Calculated properties

reaction Ru(cymene)(tmm)* → Ru(CH2C(CH)CH2)(cymene)* + H* on Ru(0001) precovered with 7.5 NH per nm², 1.59 nm² cell, cymene: p-cymene, tmm: trimethylenemethane
functional: RPBE//rev-vdW-DF2
remark: the layer has a lower arrangement that the search missed; the clean surface's value is doubtful; it binds differently on the clean surface
transition-state energy relative to that on the clean surface, both referenced to the gas phase: 1.12 eV

reaction Cu(dmap)2* + H* → Cu(dmap)* + Hdmap* on Al-terminated θ-CuAl2(001) precovered with 16.4 H per nm², 1.83 nm² cell, Hdmap: 1-dimethylamino-2-propanol, dmap: 1-dimethylamino-2-propoxide
functional: r2SCAN+rVV10//rev-vdW-DF2
remark: the same calculation in rev-vdW-DF2 missed its lab check on clean surfaces' barriers; the barrier may be far too high, as the path may not begin at the reactant's lowest pose; the surface itself rearranges; the layer rearranges into a higher form than its reference, and a lower one may exist; may include a further rebuilding of the surface; the clean surface was searched harder than the layer; the clean surface's cell may differ in width; the clean surface's value is doubtful
transition-state energy relative to that on the clean surface, both referenced to the gas phase: 2.75 eV

HCOOH* decomposition to CHOH* + O* over Ir(111) in the presence of coadsorbed ethylcyclopentadienyl (EtCp) at 1.9 nm⁻², surface cell area 1.61 nm²
functional: r2SCAN+rVV10//rev-vdW-DF2
remark: the same calculation in rev-vdW-DF2 missed its lab check on clean surfaces' barriers; it binds differently on the clean surface; the clean surface's cell may differ in width
transition-state energy relative to that on the clean surface, both referenced to the gas phase: -0.01 eV

fragmentation of adsorbed SiH3Cl into adsorbed SiH3 and one chlorine adatom on the Si-terminated (111) face of C54 TiSi2 precovered with fluorine at an areal density of 15.4 atoms/nm², surface cell area 1.36 nm²
functional: RPBE//rev-vdW-DF2
remark: the layer has a lower arrangement that the search missed; the barrier may be too high, as the path starts above the reactants' lowest state; the surface itself rearranges; counts from the reactant's rearranged layer; the top may be too high, as its layer is in a higher form than the reactant's; may include a further rebuilding of the surface; it binds differently on the clean surface
transition-state energy relative to that on the clean surface, both referenced to the gas phase: 2.41 eV

reaction MoO2(acac)2* → MoO(acac)2* + O* on Mo(110) precovered with 4.6 O per nm², 1.75 nm² cell, acac: acetylacetonate
functional: r2SCAN+rVV10//rev-vdW-DF2
remark: the same calculation in rev-vdW-DF2 missed its lab check on clean surfaces' barriers; the barrier may be too high, as the path starts above the reactants' lowest state; the saddle has no imaginary mode on a rigid slab; it binds differently on the clean surface
transition-state energy relative to that on the clean surface, both referenced to the gas phase: 0.86 eV

the reaction H2O2* → OOH* + H* on Rh(111) precovered with 3.0 PF3 per nm², 1.01 nm² cell
functional: optB88-vdW//rev-vdW-DF2
remark: the same calculation in rev-vdW-DF2 missed its lab check on clean surfaces' barriers; only an estimate, as no saddle converged; the clean surface's value is doubtful; further bonds break past the saddle
transition-state energy relative to that on the clean surface, both referenced to the gas phase: -0.05 eV

reaction AlH3(N(CH3)3)* → AlH2(N(CH3)3)* + H* on Al/Ni-terminated NiAl(110) precovered with 3.0 Me-amd per nm², 1.64 nm² cell, Me-amd: N,N'-dimethylacetamidinate
functional: rev-vdW-DF2
remark: this method missed its lab check on clean surfaces' barriers; getting through the layer probably has a higher barrier; it binds differently on the clean surface; the clean surface's cell may differ in width
transition-state energy relative to that on the clean surface, both referenced to the gas phase: 1.56 eV

reaction Mo((CH3)3CN)2(N(CH3)2)2* → Mo((CH3)3CN)2(N(CH3)2)* + N(CH3)2* on Si-terminated tetragonal MoSi2(112) precovered with 2.4 N(CH3)2 per nm², surface cell area 1.65 nm²
functional: RPBE//rev-vdW-DF2
remark: the surface itself rearranges; the layer rearranges into a higher form than its reference, and a lower one may exist; the clean surface was searched harder than the layer; it binds differently on the clean surface
transition-state energy relative to that on the clean surface, both referenced to the gas phase: 2.99 eV